According to r2SCAN+rVV10, CuMg$_{12}$Zn$_{2}$MoTe$_{16}$ [No. 121] has a V/N of 32.1 A^3/atom.
According to r2SCAN+U, Ba15Cu8PdW8O48 [Pmm2] has a V/N of 13.6 A^3/atom.